Al$_{2}$CS(11$\bar{2}$0) surface [R3m], slab thickness = 6.9 Å | DFT (LDA) | electron affinity 3.85 eV
MoO$_{2}$Br$_{2}$, free-standing 2D crystal | DFT (PBEsol) | electron affinity 5.48 eV
rhombohedral Bi2Te3 [R-3m], sheet, 2 layers | DFT (LDA) | electron affinity 4.53 eV [experimental value: Bi2Te3 (R-3m): electron affinity = 5.2 eV]
Cd$_{2}$SSe(11$\bar{2}$0) surface [R3m], slab thickness = 8.4 Å | DFT (PBEsol) | electron affinity 4.34 eV
HfZrSe$_{4}$ [C2/m], free-standing 2D crystal, 2 ML | PBE0@PBE (remark: doubtful: the step to a band edge, which was taken from another method's bands, may not hold here) | electron affinity 4.50 eV
HfZrO$_{4}$, (010)-oriented film, ca. 10 Å thick, in the ordered crystal's own setting | DFT (r2SCAN) | electron affinity 3.49 eV
neighborite (NaMgF$_{3}$), (001)-oriented surface, slab thickness = 5.4 Å | r2SCAN+rVV10 | electron affinity 1.68 eV
LuYO$_{3}$(11$\bar{2}$0) surface [P3m1], slab thickness = 7.2 Å | BLYP | electron affinity 1.60 eV
AlP, free-standing 2D crystal | revPBE+D3(BJ) | electron affinity 2.88 eV
PbBr$_{2}$ [P3m1], free-standing 2D crystal, 2 ML | rVV10 | electron affinity 4.57 eV
Hg$_{2}$SSe(110) surface [Pmc2$_{1}$], slab thickness = 3.7 Å | DFT (LDA) | electron affinity 4.50 eV
MgSnCS [R3m], (11-20) surface, 3.8 Å film | DFT (PBEsol) | electron affinity 4.40 eV
InAlSb$_{2}$(110) surface [I$\bar{4}$2d], slab thickness = 9.0 Å | PW91 | electron affinity 3.97 eV
Ga$_{2}$Al$_{3}$As$_{4}$Sb(11$\bar{2}$0) surface [R3m], slab thickness = 4.1 Å | DFT (PBE) | electron affinity 3.68 eV
GaCl$_{2}$(001) surface [Pnna], slab thickness = 9.5 Å | HSE06@PBE | electron affinity 2.76 eV
In3AlN4 [P3m1], (11-20) surface, 8.6 Å film | DFT (PBE) | electron affinity 4.68 eV
B2Te5 [I4/m], (100) surface, 11.5 Å film | revPBE | electron affinity 4.31 eV
PdSeS(010) surface [P2$_{1}$2$_{1}$2$_{1}$], slab thickness = 8.6 Å | DFT (PBE) | electron affinity 4.62 eV
CaH$_{2}$O$_{2}$ [P$\bar{3}$m1], free-standing 2D crystal, 1L | r2SCAN+D3(BJ) | electron affinity 0.75 eV
YAl$_{2}$N$_{3}$(110) surface [Cmc2$_{1}$], slab thickness = 15.0 Å | DFT (PBE) | electron affinity 1.50 eV
ZrTiS$_{4}$(010) surface [P2$_{1}$/m], slab thickness = 5.5 Å | DFT (PBEsol) | electron affinity 5.64 eV
rhombohedral Al4C3 [R-3m], (10-11) surface, 8.7 Å film | DFT (PBE) | electron affinity 2.83 eV
HPbOBr(100) surface [Pnma], slab thickness = 10.9 Å | HSE06@PBE | electron affinity 3.49 eV
NaNCO(11$\bar{2}$0) surface [R3m], slab thickness = 3.5 Å | DFT (PBEsol) | electron affinity 1.65 eV